First-principles data

hydroxylated monoclinic ZrO2(001), with 7.5 bridging OH per nm², C atom (in C9H24N3Zr; bonded to 3 H and N; one of 3 alike) of the adsorbed product of the step O-H* + Zr(NEtMe)4 → O-Zr(NEtMe)3* + HNEtMe, coverage 0.93 per nm² by HSE06 ΔSCF on r²SCAN+rVV10 geometries (remark: its lab check passed, but had no case like this; the product may have lower forms) => C 1s BE (vs. E_vac of the adsorbate-free surface, one-point calibration to experiment) 290.19 eV
monoclinic HfO2 (-111) surface after fluorination (18.3 × 10¹⁴ F atoms/cm²), C atom (bonded to N and 2 C; one of 2 alike) of intact adsorbed benzotriazole, surface coverage 0.76 nm⁻² by PBEsol ΔSCF on r²SCAN+rVV10 geometries (remark: its lab check passed, but had no case like this; the surface is metastable, as it has a lower form; a bond of the surface opens) => C 1s BE (vs. E_vac of the adsorbate-free surface, one-point calibration to experiment) 292.75 eV
hydroxyl-terminated α-Al2O3(0001) at a bridging OH coverage of 15.3 nm⁻², C atom (in a molecule with no bond to the surface; bonded to 2 H, N and C; one of 4 alike) of intact adsorbed SiH2(NEt2)2, surface coverage 0.73 nm⁻² by PBEsol ΔSCF on r²SCAN+rVV10 geometries (remark: its lab check passed, but had no case like this) => C 1s BE (vs. E_vac of the adsorbate-free surface, one-point calibration to experiment) 290.06 eV